K<sub>3</sub>Ta(O<sub>2</sub>)<sub>4</sub> (potassium tetraperoxotantalate(V)) [I-42m] / r²SCAN / bulk modulus K: 38 GPa
Mg<sub>2</sub>CoSn [P6<sub>3</sub>/mmc] / r²SCAN / bulk modulus K: 72 GPa
C<sub>5</sub>H<sub>7</sub>N<sub>3</sub>O<sub>2</sub> [P-1] / r²SCAN+rVV10 / bulk modulus K: 17 GPa
Sc<sub>5</sub>ZrN<sub>6</sub> [C2/m] / r²SCAN / bulk modulus K: 222 GPa
Sc3PTe [P21/m] / r²SCAN / bulk modulus K: 80 GPa
YBi<sub>2</sub>ScO<sub>6</sub> [R3] / r²SCAN / bulk modulus K: 66 GPa
Zr<sub>2</sub>PdGa<sub>8</sub> [P4/mmm] / r²SCAN / bulk modulus K: 106 GPa
BaCoRhAs2 [I-4m2] / r²SCAN / bulk modulus K: 72 GPa
Mn6AlGe [Pm-3] / r²SCAN / bulk modulus K: 74 GPa
Ca<sub>6</sub>GaAl [I4/mmm] / r²SCAN / bulk modulus K: 25 GPa
La<sub>2</sub>Zn<sub>3</sub>InGa<sub>4</sub> [P-4m2] / r²SCAN / bulk modulus K: 76 GPa
Ca<sub>2</sub>YZn<sub>9</sub> [R-3m] / r²SCAN / bulk modulus K: 70 GPa
Y<sub>2</sub>IrPt<sub>3</sub>Ge<sub>4</sub> [P-4m2] / r²SCAN / bulk modulus K: 156 GPa
Mg<sub>3</sub>Al<sub>2</sub>Si<sub>3</sub>O<sub>12</sub> garnet / r²SCAN / bulk modulus K: 175 GPa [lab value: bulk modulus = 169 GPa (pyrope, 300 K)]
SrAg2 [Imma] / r²SCAN / bulk modulus K: 46 GPa
Zr<sub>2</sub>Pt<sub>2</sub>GaBi [I-42d] / r²SCAN / bulk modulus K: 136 GPa